{"formula": "monoclinic Ta₂Nb₂Ru₅Co", "sg": "Cm, No. 8", "xc": "r²SCAN", "V/N [Å^3/atom]": 15}
{"formula": "monoclinic LaIBr", "sg": "P2₁/m, No. 11", "xc": "vdW-DF-C09", "electronic density of states near the Fermi level (within about 0.4 eV) [states/eV per atom]": 0.656}